Calculated properties

Compound; Symmetry; Theory; 450 nm reflectance [%]; 550 nm reflectance [%]; 633 nm reflectance [%]; 650 nm reflectance [%]
Zr2GaC; P63/mmc; r²SCAN; 46; 45; 49; 50
AgNiTe; P4/nmm; r²SCAN; 47; 41; 33; 32
CdPo; F-43m; r2SCAN+rVV10; 34; 39; 34; 33
Ir2PtTi; P4/mmm; r²SCAN; 66; 64; 64; 63
Ag4Zn4Al; I4/mmm; r²SCAN; 72; 74; 75; 76
Ni6Pr3Si2; Im-3m; r²SCAN; 51; 60; 69; 69
BiCoGaLa2; P4/mmm; r2SCAN+rVV10; 49; 49; 51; 51
NTaTi; P3m1; r²SCAN; 49; 52; 51; 51
Mg4Pt7Si6; Im-3m; r²SCAN; 53; 52; 55; 56
ordered Hf0.5Ti0.5Pt; Amm2; r²SCAN; 50; 53; 57; 57
Ni9Ta2Zn; P4/mmm; r²SCAN; 62; 63; 60; 61
IrLa6P2S3; C2/m; r2SCAN+rVV10; 33; 29; 21; 19
Pd2PtAg6; C2/m; r²SCAN; 53; 58; 60; 60
CaPd6Bi4; P-6m2; r²SCAN; 45; 48; 56; 58
Ag2Ga2Mg3; Immm; r²SCAN; 76; 77; 74; 73
AsHfPZr; P6_3mc; r²SCAN; 43; 48; 48; 48